Task: estimate the r2SCAN+rVV10//rev-vdW-DF2 result for the reaction Al(C2H5)2(Cp)* → Al(C2H5)(Cp)* + C2H5* on Al-terminated θ-CuAl2(001) (remark: the same calculation in rev-vdW-DF2 missed its lab check; an adsorbate's ring lies on the surface, and has nearly left its metal).
Answer: activation energy (E_a) relative to the adsorbed reactant state 0.29 eV

Task: estimate the PBEsol result for Sr-doped polar orthorhombic (Pca2_1) HfO2 with Sr on 3.12% of cation sites, compensating vacancies on 1.56% and uncompensated vacancies on 3.12% of the O sites (zero stress, single Hf31SrO61 SQS, homogeneous polarization switching via the tetragonal phase) (remark: the same calculation in r2SCAN+rVV10 missed its lab check; real films switch at far lower fields).
Answer: forward intrinsic coercive field (maximum-slope estimate from the switching path) 14.9 MV/cm and intrinsic coercive field from the maximum slope of the switching path, backward 8.9 MV/cm